DFT results

* Ti4C5 (I4/m), on the lattice of Ti4N5: r²SCAN lowest optical phonon at the zone centre (negative if imaginary) 256.6 cm⁻¹
* Fe3CoMn2 (P4/mmm), at 5 GPa: GGA-PBEsol (remark: doubtful) spin polarisation near the Fermi level -12.28 %, largest spin moment on one atom 1.488 μB
* In2O2ClBr (Pmm2): r2SCAN+D3(BJ) highest zone-centre vibration of the computed cell 633.8 cm⁻¹
* Al6 Au1 Zn2 (P-62m): LDA density of states within about 0.2 eV of the Fermi level 0.268 states/eV per atom
* S4 Sn1 Th1 Tl2 (P2/m): GGA-PBEsol (remark: doubtful) static permittivity 41.8
* In1 N1 V2 (P6₃/mmc), at the lattice parameters of Ti₂InN: LDA density of states within about 0.2 eV of the Fermi level 0.965 states/eV per atom
* sodium azide (NaN₃) (R-3m): SevenNet-0 (machine-learned potential) lowest optical phonon at the zone centre (negative if imaginary) 143.1 cm⁻¹
* Au1 Bi1 S2 (R-3m), biaxially strained by +1.5% in the (0001) plane, cell otherwise fixed: HSE (remark: without LO-TO splitting) top optical phonon 377 cm-1
* Ca2FeO3 (Immm): GGA-PBEsol calculated band gap 0.00 eV
* Cd3 Pb1 Te4 (Pmm2): LDA mean electron mass 0.22 m_e
* Cu2 Ni1 O4 Si1 (P2/m): PBE0 (remark: without LO-TO splitting) top optical phonon 806 cm-1
* F6 Fe2 Sr1 (P-31m): PET-OMat-S (machine-learned potential) (remark: doubtful: it relaxed to a cell whose proportions differ from the given one's by over 8%) volume 15.3 Å³/atom